Calculated properties

HISS gives a Si vacancy near the interface of coherently strained Si0.75Ge0.25 on a Si(001) substrate (3.4 Å into the Si0.75Ge0.25 from interface 1) (remark: one site in one model; one charge is only metastable; the same calculation in HSE06 missed its lab check) a Fermi level position above the Si0.75Ge0.25 VBM where the stable charge state changes between +2 and +1 of -0.17 eV.
HSE predicts that a Si vacancy near the interface in a HfO2/SiO2/Si0.75Ge0.25(001) stack, Si0.75Ge0.25 strained to Si (3.1 Å into the Si0.75Ge0.25 from interface 1, the upper (001) face of Si0.75Ge0.25 against SiO2) (remark: one site in one model; one charge is only metastable; this method missed its lab check) has a Fermi level position above the Si0.75Ge0.25 VBM where the stable charge state changes between +1 and 0 of -0.10 eV.